Calculated properties

| crystal | system | theory | remark | Gibbs energy rise at 25 °C (between the two points that set ωB97M-V's barrier) [kJ/mol] |
|---|---|---|---|---|
| Si–O bond cleavage in Si(OSiH3)3-OH (a cluster model of SiO2) by HF in aqueous solution | 3 further explicit waters, etchant at 1 mol/L, associative path | B3LYP-D4/C-PCM | this method missed its lab check | 69.4 |
| H2O2-induced oxidation in water of the Si–Ge linkage in a SiH2F–GeH3 cluster representing SiGe | 3 further explicit waters, etchant at 1 mol/L, multistep oxidation | B3LYP-D4/C-PCM | this method missed its lab check; ωB97M-V's barriers for Ge and SiGe are far above those from measured etch rates | 72.7 |
| bond-cleaving attack of water, assisted by F⁻, on the Si–N bond of the Si3N4 cluster model Si(NH2)2F-NHSiH3 in the aqueous phase | 3 further explicit waters, etchant at 1 mol/L, associative path | B3LYP-D4/C-PCM | this method missed its lab check; probably overstates the barrier, as another protonated group would leave first; ωB97M-V's Si-N barriers are far below those from measured etch rates | 62.9 |
| aqueous Si(OH)3-NHBH2 + OH⁻ reaction (Si–N cleavage, SiBN cluster model) | 3 further explicit waters, etchant at 1 mol/L, associative path | B3LYP-D4/C-PCM | this method missed its lab check; ωB97M-V's Si-N barriers are far below those from measured etch rates | 90.0 |
| Si-O bond breaking by F⁻ (aqueous, SiO_xN_y cluster model Si(OSiH3)2(NH2)-OSiH3) | 3 further explicit waters, etchant at 1 mol/L, associative path | B3LYP-D4/C-PCM | this method missed its lab check | 83.1 |
| GeH(GeH3)(SiH3)-SiH3 + HO2⁻ reaction in aqueous solution (Ge–Si bond oxidation, SiGe cluster model) | 3 further explicit waters, etchant at 1 mol/L, multistep oxidation | B3LYP-D4/C-PCM | this method missed its lab check; ωB97M-V's barriers for Ge and SiGe are far above those from measured etch rates | 49.4 |
| aqueous oxidation of the Si-Si bond of SiH2(OH)-SiH2PH2 (a cluster model of phosphorus-doped silicon) by HO2⁻ | 3 further explicit waters, etchant at 1 mol/L, multistep oxidation | B3LYP-D4/C-PCM | this method missed its lab check | 43.3 |
| aqueous cleavage of the Si-O bond of Si(OPO(OH)2)(OSiH3)2-OSiH3 (a cluster model of SiO2) by acid hydrolysis with H3O⁺ | 3 further explicit waters, etchant at 1 mol/L, associative path | B3LYP-D4/C-PCM | this method missed its lab check; probably too high, as the hydronium must stay beside the bond | 66.3 |
| OH⁻-induced Si–N bond breaking in water at the SiF-NH vertex of a Si4(NH)6 cage that represents silicon nitride and carries H at its remaining vertices | 3 further explicit waters, etchant at 1 mol/L, associative path | B3LYP-D4/C-PCM | this method missed its lab check; ωB97M-V's Si-N barriers are far below those from measured etch rates | 50.5 |
| the aqueous cleavage of the Sn-O bond of Sn(OH)3-OSn(OH)3 (a cluster model of SnO2) by acid hydrolysis with H3O⁺ | 4 further explicit waters, etchant at 1 mol/L, hydrolysis | B3LYP-D4/C-PCM | this method missed its lab check; the metal has fewer neighbors than in many solids, so may react far more easily than its film; the metal may hold too few waters; ωB97M-V's barriers on metals are below measured ones; forms with a further bridge, which can be much lower, were left out | 45.8 |
| the aqueous cleavage of the Hf-O bond of Hf(OH)2F-OHf(OH)3 (a cluster model of HfO2) by OH⁻ | 3 further explicit waters, etchant at 1 mol/L, hydrolysis | B3LYP-D4/C-PCM | this method missed its lab check; the metal has fewer neighbors than in many solids, so may react far more easily than its film; the metal may hold too few waters; ωB97M-V's barriers on metals are below measured ones; forms with a further bridge, which can be much lower, were left out | 47.8 |
| aqueous cleavage of the Si-H bond of Si-H at a corner of a ten-atom cage cut from silicon and capped with H, as on a (111) face (a cluster model of silicon) by F⁻ | 3 further explicit waters, etchant at 1 mol/L, associative path | B3LYP-D4/C-PCM | this method missed its lab check | 157.0 |